Simulation summary

- rock-salt TiN: fully quasi-harmonic phonons in HSE06 (with r²SCAN's k-mesh correction) average linear thermal expansion coefficient at 300 K (HSE06, full QHA) 7.1 ppm/K; vs lab value: linear thermal expansion coefficient 9.4 10⁻⁶/K (B1-NaCl)
- SbSiTe3 [#148]: fully quasi-harmonic phonons in HSE06+D3 (with r²SCAN's k-mesh correction) average linear thermal expansion coefficient at 300 K (HSE06, full QHA) 11.5 ppm/K
- SmPdSb2 [P4/nmm]: fully quasi-harmonic phonons in HSE06 (with r²SCAN's k-mesh correction) average linear thermal expansion coefficient at 300 K (HSE06, full QHA) 14.6 ppm/K
- LiBC [P63/mmc]: fully quasi-harmonic phonons in HSE06 (with r²SCAN's k-mesh correction) average linear thermal expansion coefficient at 300 K (HSE06, full QHA) 9.7 ppm/K